According to r²SCAN+rVV10, a cubic BaF2 (111)/fcc Au (111) junction (remark: this method missed its lab check) has a film material's bulk k-value (static, out-of-plane) of 7.33 and an electronic contribution to the film material's bulk dielectric constant along the normal of 2.30.
According to r²SCAN+rVV10, a triclinic HfZrO4 (001)/bcc Nb (100) junction (remark: this method missed its lab check) has a film material's bulk k-value (static, out-of-plane) of 15.5 and an electronic contribution to the film material's bulk dielectric constant along the normal of 4.53.